r2SCAN run on amorphous Ni₆₀Nb₄₀ with one Nb atom replaced by In, average over sites (remark: this method missed its lab check; a learned potential made the glass; only 2 sites gave a value; sites were chosen for an easy hop of the host's atom) finished: vacancy-mechanism activation energy referenced to Nb self-diffusion, ΔE_m − E_b with E_b positive for attraction = -0.46 eV